At the GGA-PBEsol level, a (001)-oriented Hf$_2$Zr$_4$C$_4$O$_3$ surface (P2$_1$/m, monoclinic) shows an E$_{surf}$ of 0.24 J m-2.

According to r2SCAN+rVV10, a (001)-oriented MgIn$_2$ surface (I4/mmm, tetragonal) has an E$_{surf}$ of 0.69 J m-2.